- α-cristobalite SiO2(101) with 4.9 single Si-OH groups per nm², etch step (*CH2)2(*O)SiF + HF(g) + HF(g) → (*CH2)(*O)SiF2 + *CH3 + HF(g) (HF breaking the Si-C back bond, with a second HF as the proton's relay; CH2 in place of two of the site's O neighbours), A = 1.63 nm² per surface cell: ωB97M-V//r²SCAN+rVV10 (remark: r2SCAN+rVV10 missed its lab check on barriers) activation barrier (from the adsorbed state) 2.69 eV, transition-state energy (relative to the separated reactants) 1.61 eV, reverse barrier (from the adsorbed products) 2.95 eV
- H-terminated Si(100)-(2×1) (one H per dimer atom), etch step (*Si)2(*SiH)SiH + HCl(g) → (*Si)2SiHCl + *SiH2 (HCl breaking the Si-Si dimer bond; doped with As; As in place of a subsurface Si, two bonds from the site), 1.18 nm² slab model: r²SCAN+rVV10 (remark: this method missed its lab check on barriers; a state is metallic, and so sensitive to the k-mesh; for very heavy doping, and the dopant's effect is uncertain by about 0.1 eV) activation barrier (from the adsorbed state) 1.20 eV, transition-state energy (relative to the separated reactants) 1.05 eV, reverse barrier 1.88 eV, overall barrier (largest rise from any state to a later one) 1.20 eV